Calculated properties

Crystal & Symmetry & Functional & Remark & Highest zone-center phonon frequency [cm⁻¹] \\
\hline
rhombohedral Br$_2$Li$_4$Se & R3m, #160 & r2SCAN+D4 & without LO-TO splitting & 393 \\
rhombohedral GeI$_3$Rb & R3m, #160 & r2SCAN+rVV10 & without LO-TO splitting & 131 \\
Li2MgF4 & Pbam & r²SCAN & without LO-TO splitting & 602 \\
rhombohedral BeF$_6$Si & R-3, #148 & r2SCAN+rVV10 & without LO-TO splitting & 746 \\
monoclinic Be$_2$F$_7$K$_3$ & C2, #5 & r2SCAN+rVV10 & without LO-TO splitting & 905 \\
tetragonal F$_4$Pb & I4/mmm, #139 & r²SCAN & without LO-TO splitting & 602 \\
orthorhombic OsSSi & Pmn2$_1$, #31 & r²SCAN & without LO-TO splitting & 513 \\
orthorhombic Cl$_5$CsLi$_2$Na$_2$ & Amm2, #38 & r²SCAN & without LO-TO splitting & 388 \\
Na2HgO2 & I4/mmm & r²SCAN & without LO-TO splitting & 617 \\
cubic F$_6$GaLiTl$_2$ & Fm-3m, #225 & r²SCAN & without LO-TO splitting & 496 \\
orthorhombic La$_2$MgO$_4$ & Cmce, #64 & r²SCAN & without LO-TO splitting & 674 \\
Na2Li4Br3Cl3 & P3m1 & r²SCAN & without LO-TO splitting & 457 \\
monoclinic ClNbO$_4$ & Pc, #7 & r2SCAN+rVV10 & without LO-TO splitting & 961 \\
monoclinic Hg$_2$O$_8$Te$_2$W & C2/c, #15 & HSE & without LO-TO splitting & 977 \\
rhombohedral C$_2$InNaO$_6$ & R-3, #148 & HSE & without LO-TO splitting & 1458 \\
monoclinic Ca$_2$O$_9$Rb$_2$Si$_3$ & Pc, #7 & r²SCAN & without LO-TO splitting & 1069 \\